DFT results

When the neutral V_Mg defect (next to 8 Mg) in D03 Mg3Y (Fm-3m, No. 225) (supercell of 32 atoms) is calculated with HSE06 hybrid DFT, the density of states within about 0.4 eV of the Fermi level is 0.419 states/eV per atom.
We ran r2SCAN meta-GGA on the neutral Ni_Pt defect (next to 3 In, 4 La, 1 Ni and 3 Pt) in La2Pt3NiIn2 (P3m1, No. 156) (supercell of 32 atoms) and found that its density of states within about 0.4 eV of the Fermi level is 0.515 states/eV per atom.
We ran r2SCAN meta-GGA on Zn substituting for Ti in TiAl2 (I41/amd) (1 in 8) and found that its density of states within about 0.4 eV of the Fermi level is 0.428 states/eV per atom.
We ran HSE06 hybrid DFT on Nb2Pt9Al (P4/mmm, No. 123) and found that its density of states within about 0.4 eV of the Fermi level is 0.532 states/eV per atom.
When a neutral Np interstitial in NpAs2 (P4/nmm) (24-atom cell) is calculated with DFT-LDA, the density of states within about 0.4 eV of the Fermi level is 1.968 states/eV per atom, the spin polarisation near the Fermi level is 57.59 % and the largest spin moment on one atom is 3.063 μB.
We ran DFT (PBEsol) on ordered Mo0.5W0.5Pt2 (Pmmn, No. 59) and found that its density of states within about 0.4 eV of the Fermi level is 0.543 states/eV per atom.
When a neutral Fe vacancy (site 1 of 3) in ScHf2Fe9 (R-3m) (36-atom cell) is calculated with DFT (PBEsol) (remark: doubtful: it relaxed to a cell whose proportions differ from the given one's by over 8%), the density of states within about 0.4 eV of the Fermi level is 1.092 states/eV per atom, the spin polarisation near the Fermi level is -6.59 %, the net spin moment of the cell is 35.2 μB and the largest spin moment on one atom is 1.809 μB.
When TiTaMo2Co12 (P-6m2, No. 187) is calculated with HISS, the density of states within about 0.4 eV of the Fermi level is 0.345 states/eV per atom.
We ran SOGGA on a neutral Pd vacancy (next to 8 Au and 4 Bi) in Pd3Au4Bi (I4/mmm) (32-atom cell) and found that its density of states within about 0.4 eV of the Fermi level is 0.507 states/eV per atom.
We ran r2SCAN+rVV10 on the Cl_As defect in NiAs-type AlAs (1 in every 18 substituted) and found that its density of states within about 0.4 eV of the Fermi level is 0.124 states/eV per atom.
When Pt substituting for Ni in Rh2NiAl (Fm-3m) (1 in 8) is calculated with DFT (PBEsol), the density of states within about 0.4 eV of the Fermi level is 1.093 states/eV per atom, the spin polarisation near the Fermi level is -34.89 %, the net spin moment of the cell is 12.79 μB and the largest spin moment on one atom is 0.937 μB.
When the Ag_Mn defect (next to 6 Al and 6 Mn) in γ2-Mn5Al8 (1 in every 10 substituted) is calculated with HSE06 hybrid DFT, the density of states within about 0.4 eV of the Fermi level is 0.358 states/eV per atom, the spin polarisation near the Fermi level is -23.69 % and the largest spin moment on one atom is 3.838 μB.
When Ga substituting for As (site 2 of 2) in Sc8As3Se4 (C2/m) (1 in 6) is calculated with HSEsol, the density of states within about 0.4 eV of the Fermi level is 0.356 states/eV per atom.
We ran MS-PBEl on the neutral Ag_Zr defect in MgZrPdAg (F-43m, No. 216) (supercell of 32 atoms) and found that its density of states within about 0.4 eV of the Fermi level is 0.604 states/eV per atom.
We ran rMS-RPBEl on In substituting for Ti in Ti2GaN (P63/mmc) (2.78% In) and found that its density of states within about 0.4 eV of the Fermi level is 0.415 states/eV per atom.
We ran rev-vdW-DF2 on the neutral Ta_In defect in Ta3In (Pm-3n, No. 223) (supercell of 32 atoms) and found that its density of states within about 0.4 eV of the Fermi level is 1.095 states/eV per atom.